When SrHfO3 crystallized in a perovskite lattice (epitaxial (001) film, in-plane biaxial strain of +1%, orthorhombic Pnma) is calculated with r2SCAN+rVV10 (remark: not checked against measurements), the effective coordination number of Hf is 6, the largest displacement of Hf from its ideal site is 0.00 Å and the largest displacement of O from its ideal site is 0.43 Å. We ran a collision-limit estimate on PBE0-D3(BJ) on the gas-phase reaction ZnEt2(NHMe2) → ZnEt2 + HNMe2 (remark: not checked against measurements; at the collision or kT/h limit) and found that its log10 of an upper bound on the high-pressure rate constant in s⁻¹ (200 °C) is 13.0.